r2SCAN+rVV10 run on C₁₂H₁₃CdNO₆S₂ [P2₁, no. 4] finished: shear modulus = 6.0 GPa, Young's modulus = 15.8 GPa, Poisson ratio = 0.32, density = 2.04 g/cm³, hydrostatic bulk modulus = 14.3 GPa, universal anisotropy index = 2.6